DFT results

LiAl2Br8 in C2/m | r²SCAN+rVV10 | E_f: -1.17 eV per atom
LaCu₂AlS₄ in I222 | DFT-r2SCAN | E_f: -1.26 eV per atom
ScPt₇Si₂ in I4/mmm | DFT-r2SCAN | E_f: -0.94 eV per atom
RaFe2S4 in I4/m | DFT-r2SCAN | E_f: -1.16 eV per atom
Ca₂YPtO₆ in P2₁/c | DFT-r2SCAN | E_f: -2.48 eV per atom
BaSe in R3m | r²SCAN+rVV10 | E_f: -2.31 eV per atom [observed: BaSe (Fm-3m): formation enthalpy = -378.7 kJ/mol (powder, 298.15 K, aqueous solution calorimetry)]
Hf₂WB₆ in P6/mmm | DFT-r2SCAN | E_f: -0.73 eV per atom
CaLa₅Zn₄ in P4/mmm | DFT-r2SCAN | E_f: -0.26 eV per atom
ScRh2Ga in P4/mmm | DFT-r2SCAN | E_f: -1.01 eV per atom
LaAgGa in P-6m2 | DFT-r2SCAN | E_f: -0.54 eV per atom
Mg₂Ir₃Sn₂ in R3̄m | DFT-r2SCAN | E_f: -0.36 eV per atom
RhPt₇ in Fm3̄m | DFT-r2SCAN | E_f: 0.00 eV per atom
Ni4ZnN in C2/c | DFT-r2SCAN | E_f: -0.08 eV per atom
Ce₂Ti₂SiO₉ in C2/m | r²SCAN+U | E_f: -3.54 eV per atom
Pd₁₂Cu₃Zn in P4/mmm | DFT-r2SCAN | E_f: -0.13 eV per atom
Sc₈Si₃Te₄Se in R3̄m | DFT-r2SCAN | E_f: -1.24 eV per atom
Cs₂In₃Cl₅ in C2/m | r²SCAN+rVV10 | E_f: -1.48 eV per atom
BaGa2Si2O8 in P21/c | DFT-r2SCAN | E_f: -2.79 eV per atom
SrRh₆Sn₃Sb in P6̄m2 | DFT-r2SCAN | E_f: -0.56 eV per atom
Ba₄Sr₃Au in P4/mmm | DFT-r2SCAN | E_f: -0.20 eV per atom
Cu₂CdGeSe₄ in Pc | DFT-r2SCAN | E_f: -0.41 eV per atom
Mg₅NiCu₄ in P4/mmm | DFT-r2SCAN | E_f: -0.06 eV per atom
AgIn in Pmmn | DFT-r2SCAN | E_f: 0.00 eV per atom
Y₂TiRh₄Ge₃ in P4̄m2 | DFT-r2SCAN | E_f: -0.95 eV per atom
CsCe₂US₈ in P1̄ | r²SCAN+rVV10 | E_f: -1.62 eV per atom
CuHfSnS₃ in Pmma | r²SCAN+rVV10 | E_f: -0.98 eV per atom
TaFe2Pd in P4/mmm | DFT-r2SCAN | E_f: -0.03 eV per atom
Hf₅VRh₄ in P4/mmm | DFT-r2SCAN | E_f: -0.74 eV per atom
La₁₈Co₂₈In₃ in I4/mmm | DFT-r2SCAN | E_f: -0.10 eV per atom
ScMgAuZn in F4̄3m | DFT-r2SCAN | E_f: -0.57 eV per atom
FrHgSn in Cm | DFT-r2SCAN | E_f: -0.25 eV per atom
Cs₂CeCl₄F₂ in C2/m | r²SCAN+rVV10 | E_f: -2.84 eV per atom